harmonic transition-state theory on optB88-vdW//rev-vdW-DF2 predicts that CH3OH* → CH2OH* + H* on Mo(110) precovered with 7.1 F/nm² (1.12 nm² of surface per periodic cell) (remark: the same calculation in rev-vdW-DF2 missed its lab check on clean surfaces' barriers; the layer rearranges into a higher form than its reference, and a lower one may exist; the barrier may be too high, as the path starts above the reactants' lowest state) has a log10(k_rev/s⁻¹) at 300 °C, per site at unit coverages of 5.8.
harmonic transition-state theory on r2SCAN+rVV10//rev-vdW-DF2 predicts that the reaction SiH3* → SiH2* + H* on Ru(10-11) (remark: the same calculation in rev-vdW-DF2 missed its lab check on barriers) has a log10(k_rev/s⁻¹) at 300 °C, per site at unit coverages of 10.1.
harmonic transition-state theory on RPBE//rev-vdW-DF2 gives the reaction SiH2F* → SiHF* + H* on Si-terminated hexagonal MoSi2(10-11) a log10(k_rev/s⁻¹) at 300 °C, per site at unit coverages of 7.0.
harmonic transition-state theory on RPBE//rev-vdW-DF2 predicts that the reaction SiH3Br* → SiH2Br* + H* on Si-terminated C54-TiSi2(111) (remark: the saddle is mainly another motion than the bond's breaking) has a log10(k_rev/s⁻¹) at 300 °C, per site at unit coverages of 6.0 and a log10 of the reactive sticking probability at 300 °C of -8.5.